Task: estimate the r²SCAN+rVV10 result for tetragonal Na4PoSe [P4/mmm, #123].
Answer: me* (∥ ab) 0.23 m₀ and me* along c 0.21 m₀

Task: estimate the DFT (r2SCAN) result for CsBiSiO4 [P21/m].
Answer: effective electron mass at 3° to the a direction 0.72 m₀, effective electron mass in the b direction 0.93 m₀ and effective electron mass at 3° to the ab-plane normal 1.9 m₀

Q: What does r²SCAN+rVV10 give for rhombohedral yttrium silver zirconium selenide (Y3Ag3ZrSe8) [R-3m, #166]?
A: The me* (∥ ab) is 0.97 m₀ and the me* along c is 1.4 m₀.

Q: What does r²SCAN+rVV10 give for C12H20CoN6O8S2 [C2/m]?
A: The effective mass of electrons at an angle of 6° to the crystallographic c axis is 2.7 m₀, the effective electron mass in the b direction is 6.2 m₀ and the me* at 6° from the (100) plane normal is 11 m₀.

Task: estimate the DFT (r2SCAN) result for monoclinic barium cadmium tungsten oxide (Ba2CdWO6) [C2/m, #12].
Answer: effective electron mass in the b direction 1.9 m₀, effective mass of electrons at an angle of 9° to the crystallographic c axis 2.0 m₀ and me* at 9° from the (100) plane normal 2.2 m₀

Task: estimate the DFT (r2SCAN) result for CaCr2S4 [Imma].
Answer: effective electron mass in the b direction 0.39 m₀, a-axis electron effective mass 0.44 m₀ and me* along c 1.4 m₀

Q: What does DFT (r2SCAN) give for orthorhombic RbV2SbO8 [Pnma, #62]?
A: The effective electron mass in the b direction is 1.3 m₀ and the a-axis electron effective mass is 11 m₀.

Task: estimate the DFT (r2SCAN) result for orthorhombic Zn2SnSiN4 [Pmn2_1, #31].
Answer: a-axis electron effective mass 0.21 m₀, me* along c 0.22 m₀ and effective electron mass in the b direction 0.27 m₀

Task: estimate the DFT (r2SCAN) result for monoclinic europium thulium tantalum oxide (Eu2TmTaO6) [C2/m, #12].
Answer: effective electron mass in the b direction 0.45 m₀, effective mass of electrons at an angle of 6° to the crystallographic c axis 0.55 m₀ and me* at 6° from the (100) plane normal 1.1 m₀

Task: estimate the r²SCAN+rVV10 result for monoclinic potassium magnesium tin sulfide (K2MgSn2S6) [C2/m, #12].
Answer: a-axis electron effective mass 0.52 m₀, effective electron mass in the b direction 0.82 m₀ and electron effective mass perpendicular to the ab plane 1.3 m₀

Task: estimate the r²SCAN+rVV10 result for monoclinic cesium tin oxide (Cs4SnO4) [P2_1/c, #14].
Answer: effective electron mass at 7° to the ab-plane normal 0.37 m₀, effective electron mass in the b direction 0.38 m₀ and effective electron mass at 7° to the a direction 0.41 m₀

Task: estimate the DFT (r2SCAN) result for tetragonal thallium neodymium molybdenum oxide (TlNdMo2O8) [P4/nnc, #126].
Answer: me* (∥ ab) 1.6 m₀ and me* along c 1.6 m₀